{"compound": "tetragonal Cu2GaAlSe4", "space_group": "I-4", "system": "+3% uniaxial strain along [100]", "method": "DFT (PBEsol)", "mean electron mass [m_e]": 0.07}
{"compound": "rhombohedral Y2ScInN4", "space_group": "R3m", "method": "DFT-LDA", "mean electron mass [m_e]": 0.37}
{"compound": "SnSb2Te4", "system": "isolated sheet, +3% biaxial strain in its plane", "method": "r2SCAN meta-GGA", "mean electron mass [m_e]": 0.11}
{"compound": "monoclinic NaO3Cl", "space_group": "P21/m", "method": "rSCAN", "mean electron mass [m_e]": 2.21}
{"compound": "tetragonal Ba2GaTaO6", "space_group": "P4/mmm", "method": "DFT (PBE)", "remark": "doubtful", "mean electron mass [m_e]": 0.44}
{"compound": "trigonal InAl5N6", "space_group": "P3m1", "system": "on the lattice of InGa5N6", "method": "r2SCAN meta-GGA", "mean electron mass [m_e]": 0.34}
{"compound": "rhombohedral KSbO2", "space_group": "R-3m", "method": "r2SCAN meta-GGA", "remark": "doubtful: the gap is so narrow that the bands may be inverted", "mean electron mass [m_e]": 0.38}
{"compound": "orthorhombic Sr2HfTiO6", "space_group": "Pmm2", "method": "r2SCAN meta-GGA", "mean electron mass [m_e]": 1.70}
{"compound": "tetragonal ZrSi5N8", "space_group": "I-4", "method": "DFT (PBEsol)", "mean electron mass [m_e]": 1.02}
{"compound": "W2SSe3", "system": "isolated sheet, +3% uniaxial strain in its plane, at right angles to a shortest lattice vector, other dimensions held", "method": "GFN1-xTB (tight binding)", "mean electron mass [m_e]": 0.43}
{"compound": "trigonal LiNbO3", "method": "AM05", "remark": "doubtful", "mean electron mass [m_e]": 1.07}
{"compound": "Ba2Hf2O5S", "space_group": "I4/mmm", "system": "-0.75% uniaxial strain along [110]", "method": "DFT (PBE)", "mean electron mass [m_e]": 0.43}
{"compound": "rhombohedral AlBN2", "space_group": "R3m", "system": "+1% biaxial strain in the (0001) plane", "method": "r2SCAN meta-GGA", "mean electron mass [m_e]": 0.42}
{"compound": "trigonal BiInGa2O6", "space_group": "P-3m1", "method": "DFT (PBEsol)", "mean electron mass [m_e]": 0.24}
{"compound": "Y2In3BP6", "space_group": "Cm", "method": "DFT (PBE)", "mean electron mass [m_e]": 0.32}
{"compound": "Sc2InGaO6", "space_group": "P-6m2", "method": "BLYP", "mean electron mass [m_e]": 0.41}
{"compound": "Sc2AlN3", "space_group": "P-3m1", "method": "DFT (PBE)", "mean electron mass [m_e]": 0.30}
{"compound": "CaSc2ZrO6", "space_group": "R32", "method": "vdW-DF-cx", "mean electron mass [m_e]": 0.72}
{"compound": "monoclinic KNaH4N2", "space_group": "Pm", "method": "DFT-LDA", "mean electron mass [m_e]": 0.40}
{"compound": "CuC5N3H4S", "space_group": "P21", "method": "PBE+D3(BJ)", "mean electron mass [m_e]": 6.08}
{"compound": "orthorhombic Ba2TiSnO6", "space_group": "Pmm2", "system": "+2.4% biaxial strain in the (100) plane", "method": "DFT (PBE)", "mean electron mass [m_e]": 0.34}
{"compound": "rhombohedral Ag2SnWO6", "space_group": "R-3", "method": "r2SCAN meta-GGA", "remark": "doubtful", "mean electron mass [m_e]": 0.66}
{"compound": "HfSn3O8", "space_group": "Pmmm", "system": "+2.25% shear strain between [100] and [001]", "method": "rev-vdW-DF2", "mean electron mass [m_e]": 0.23}
{"compound": "monoclinic Zn4SnSiO8", "space_group": "P2/m", "method": "DFT (PBE)", "mean electron mass [m_e]": 0.22}